With HSE06 hybrid DFT, we obtain for a gallium substitutional adjacent to an interstitial carbon atom (Ga_Si–C_i) in diamond cubic silicon in Fd-3m (net spin 0 μB at charge +1 and 1 μB at charge 0, in a metastable form at charge 0) (remark: it has rearranged away from the named sites; one vibration describes it poorly; from an extrapolated curve; such values missed their lab check) a Huang Rhys factor (charge 0, from the geometry of charge +1) of 33. Calculations on magnesium replacing silicon adjacent to an interstitial hydrogen atom (Mg_Si–H_i) in α-quartz silica (net spin 0 μB at charge +1 and 1 μB at charge 0, in a metastable form at charge +1) with DD-r2SCAN (remark: it has rearranged away from the named sites; a lower electronic state was found; one vibration describes it poorly; such values missed their lab check) yield a Huang Rhys factor (charge +1, from the geometry of charge 0) of 78, an effective phonon energy (charge +1, along the +1/0 configuration coordinate) of 47 meV, a Huang Rhys factor (charge 0, from the geometry of charge +1) of 220, an effective phonon energy (charge 0, along the +1/0 configuration coordinate) of 25 meV and an emission width at 0 K (electron capture at charge +1) of 0.97 eV. With HSE06 hybrid DFT, we obtain for silver replacing hafnium (Ag_Hf) in m-hafnium oxide (net spin 0 μB at charge +1 and 1 μB at charge 0) (remark: one charge is never the lowest (negative U); one vibration describes it poorly; from an extrapolated curve; such values missed their lab check) a Huang Rhys factor (charge +1, from the geometry of charge 0) of 54. Calculations on Sb on Ga's site in wurtzite GaN in P63mc (net spin 1 μB at charge +1 and 0 μB at charge 0) with r2SCAN meta-GGA (remark: one vibration describes it poorly; from an extrapolated curve; such values missed their lab check) yield a Huang Rhys factor (charge 0, from the geometry of charge +1) of 15. Calculations on an interstitial hydrogen atom (H_i) in β-silicon nitride in P6_3/m (net spin 1 μB at charge 0 and 0 μB at charge -1, in a metastable form at charge -1) with r2SCAN meta-GGA (remark: one charge is never the lowest (negative U); one vibration describes it poorly; such values missed their lab check) yield a Huang Rhys factor (charge 0, from the geometry of charge -1) of 34, an effective phonon energy (charge 0, along the 0/-1 configuration coordinate) of 52 meV, a Huang Rhys factor (charge -1, from the geometry of charge 0) of 16, an effective phonon energy (charge -1, along the 0/-1 configuration coordinate) of 94 meV and an emission width at 0 K (electron capture at charge 0) of 0.44 eV. Calculations on beryllium replacing carbon (Be_C) in 4H-silicon carbide in P6_3mc (on the quasi-cubic site of C, net spin 2 μB at charge +2 and 3 μB at charge +1, in a metastable form at charge +2) with HSE06 hybrid DFT (remark: it has rearranged away from the named sites; one charge is never the lowest (negative U); one vibration describes it poorly; such values missed their lab check) yield a Huang Rhys factor (charge +2, from the geometry of charge +1) of 20, an effective phonon energy (charge +2, along the +2/+1 configuration coordinate) of 51 meV, a Huang Rhys factor (charge +1, from the geometry of charge +2) of 15, an effective phonon energy (charge +1, along the +2/+1 configuration coordinate) of 75 meV and an emission width at 0 K (electron capture at charge +2) of 0.29 eV. With HSE06 hybrid DFT, we obtain for an interstitial carbon atom (C_i) in α-alumina in R-3c (net spin 1 μB at charge +1 and 0 μB at charge 0, in a metastable form at charge 0) (remark: one charge is never the lowest (negative U); one vibration describes it poorly; such values missed their lab check) a Huang Rhys factor (charge +1, from the geometry of charge 0) of 24, an effective phonon energy (charge +1, along the +1/0 configuration coordinate) of 88 meV, a Huang Rhys factor (charge 0, from the geometry of charge +1) of 44, an effective phonon energy (charge 0, along the +1/0 configuration coordinate) of 64 meV, an emission width at 0 K (electron capture at charge +1) of 0.53 eV and an emission width at 0 K (hole capture at charge 0) of 0.56 eV. With DD-r2SCAN, we obtain for Te on O's site in monoclinic ZrO2 in P21/c (on the O site with 3 Zr neighbours at a mean 2.09 Å, net spin 0 μB at charge +8 and 1 μB at charge +7) (remark: it has rearranged away from the named sites; one charge is never the lowest (negative U); an unsure charge correction; one vibration describes it poorly; such values missed their lab check) a Huang Rhys factor (charge +8, from the geometry of charge +7) of 61, an effective phonon energy (charge +8, along the +8/+7 configuration coordinate) of 34 meV, a Huang Rhys factor (charge +7, from the geometry of charge +8) of 75, an effective phonon energy (charge +7, along the +8/+7 configuration coordinate) of 29 meV and an emission width at 0 K (electron capture at charge +8) of 0.40 eV. With HSE06 hybrid DFT, we obtain for a vacancy of O next to interstitial H in bixbyite In2O3 in Ia-3 (net spin 1 μB at charge +2 and 0 μB at charge +1, in a metastable form at charge +2) (remark: one charge is never the lowest (negative U); the pair isn't bound at some charges; one vibration describes it poorly; from an extrapolated curve; such values missed their lab check) a Huang Rhys factor (charge +2, from the geometry of charge +1) of 30 and a Huang Rhys factor (charge +1, from the geometry of charge +2) of 27. Calculations on niobium replacing silicon (Nb_Si) in zinc blende SiGe (an ordered alloy, net spin 0 μB at charge +1 and 1 μB at charge 0) with r2SCAN meta-GGA (remark: one vibration describes it poorly; one charge would lose its carrier to a band; such values missed their lab check) yield a Huang Rhys factor (charge +1, from the geometry of charge 0) of 11, an effective phonon energy (charge +1, along the +1/0 configuration coordinate) of 14 meV, a Huang Rhys factor (charge 0, from the geometry of charge +1) of 33, an effective phonon energy (charge 0, along the +1/0 configuration coordinate) of 12 meV and an emission width at 0 K (electron capture at charge +1) of 0.03 eV. With HISS, we obtain for an interstitial hydrogen atom (H_i) in zircon-type hafnium silicate (net spin 1 μB at charge 0 and 0 μB at charge -1) (remark: one charge is never the lowest (negative U); one vibration describes it poorly; such values missed their lab check) a Huang Rhys factor (charge 0, from the geometry of charge -1) of 53, an effective phonon energy (charge 0, along the 0/-1 configuration coordinate) of 39 meV, a Huang Rhys factor (charge -1, from the geometry of charge 0) of 55, an effective phonon energy (charge -1, along the 0/-1 configuration coordinate) of 50 meV, an emission width at 0 K (electron capture at charge 0) of 0.86 eV and an emission width at 0 K (hole capture at charge -1) of 0.69 eV. Calculations on As on O's site in beta-Ga2O3 in C2/m (on the O site with 3 Ga neighbours at a mean 1.91 Å, net spin 0 μB at charge +1 and 1 μB at charge 0, in a metastable form at charge +1) with DD-r2SCAN (remark: a lower electronic state was found; one charge is never the lowest (negative U); one vibration describes it poorly; from an extrapolated curve; such values missed their lab check) yield a Huang Rhys factor (charge 0, from the geometry of charge +1) of 57. Calculations on antisite nitrogen on the aluminum sublattice (N_Al) in wurtzite aluminum nitride in P6_3mc (net spin 1 μB at charge -1 and 2 μB at charge -2) with DD-r2SCAN (remark: one vibration describes it poorly; from an extrapolated curve; such values missed their lab check) yield a Huang Rhys factor (charge -2, from the geometry of charge -1) of 110. Calculations on the germanium self-interstitial (Ge_i) in diamond-cubic germanium (net spin 0 μB at charge +2 and 1 μB at charge +1) with r2SCAN meta-GGA (remark: one charge is never the lowest (negative U); one vibration describes it poorly; one charge would lose its carrier to a band; from an extrapolated curve; such values missed their lab check) yield a Huang Rhys factor (charge +1, from the geometry of charge +2) of 45.